DFT results

[DFT-PBE] B2 nickel monoaluminide (Pm3̄m), (110) surface, 10.2 Å slab: mean distance to the nearest neighbour = 2.466 Å, distance between the film's outermost nuclei = 8.320 Å, shortest distance between two atoms = 2.423 Å
[DFT-PBEsol] Fe3Co (Pmma), (100) surface, 7.9 Å film: mean distance to the nearest neighbour = 2.406 Å, distance between the film's outermost nuclei = 5.989 Å, shortest distance between two atoms = 2.360 Å
[DFT-PBE] ruthenium (Ru), (101̄0)-oriented slab, ≈7 Å thick, Ru → Ir substitution at the outermost Ru sites: mean distance to the nearest neighbour = 2.618 Å, height between the outermost atoms = 5.220 Å, distance from a replaced site to the nearest atom of the rest of the film = 2.616 Å
[DFT-PBEsol] NiPdSi₂ (P2₁/m), (010) surface, 5.1 Å slab: mean distance to the nearest neighbour = 2.268 Å, distance between the film's outermost nuclei = 3.373 Å, shortest distance between two atoms = 2.203 Å
[DFT-r2SCAN] HT-clinoenstatite magnesium metasilicate, (001) surface, 9.8 Å slab: mean distance to the nearest neighbour = 1.679 Å, distance between the film's outermost nuclei = 8.318 Å, shortest distance between two atoms = 1.548 Å
[DFT-PBEsol] chalcopyrite magnesium silicon arsenide, (110) surface, 4.2 Å slab: mean distance to the nearest neighbour = 2.345 Å, distance between the film's outermost nuclei = 3.188 Å, shortest distance between two atoms = 2.248 Å
[DFT-PBEsol] CNNb₂ (Imm2), (100) surface, 7.6 Å slab: mean distance to the nearest neighbour = 2.089 Å, distance between the film's outermost nuclei = 5.988 Å, shortest distance between two atoms = 1.965 Å
[DFT-PBE] B2AlN3 (I-4m2), (100) surface, 5.4 Å film: mean distance to the nearest neighbour = 1.505 Å, distance between the film's outermost nuclei = 6.705 Å, shortest distance between two atoms = 1.418 Å
[DFT-PBEsol] bismuth(III) selenide (Bi₂Se₃) (Pnma), (100) surface, 11.7 Å slab: mean distance to the nearest neighbour = 2.769 Å, distance between the film's outermost nuclei = 11.25 Å, shortest distance between two atoms = 2.677 Å
[DFT (LDA)] nickel germanide (NiGe), (100)-oriented slab, ≈8 Å thick, Ge → Si substitution at the outermost Ge sites: mean distance to the nearest neighbour = 2.281 Å, height between the outermost atoms = 6.697 Å, distance from a replaced site to the nearest atom of the rest of the film = 2.258 Å
[DFT-PBE] N₂SiW (P3m1), (112̄0) surface, 7.2 Å slab: mean distance to the nearest neighbour = 1.843 Å, distance between the film's outermost nuclei = 6.452 Å, shortest distance between two atoms = 1.726 Å
[DFT-PBE] L21 Co₂SnV, (110) surface, 6.4 Å slab: mean distance to the nearest neighbour = 2.517 Å, shortest distance between two atoms = 2.463 Å
[PBE+D3(BJ)] Sb₄Se₃Te₃ (Pm), isolated sheet, 1 layer thick: mean distance to the nearest neighbour = 2.873 Å, height between the outermost atoms = 7.375 Å, lattice constant a = 4.119 Å, lattice constant b = 7.133 Å
[DFT-PBEsol] BeCo₂Si (Fm3̄m), (110) surface, 5.6 Å slab: mean distance to the nearest neighbour = 2.271 Å, distance between the film's outermost nuclei = 3.892 Å, shortest distance between two atoms = 2.245 Å
[PBE+D3(BJ)] IPZn₂ (R3m), isolated sheet, thickness of 4 layers: mean distance to the nearest neighbour = 2.405 Å, height between the outermost atoms = 25.15 Å, mean spacing of the layers = 7.112 Å
[DFT (LDA)] GeSiTi (Fdd2), (010) surface, 6.4 Å slab: mean distance to the nearest neighbour = 2.572 Å, distance between the film's outermost nuclei = 4.503 Å, shortest distance between two atoms = 2.537 Å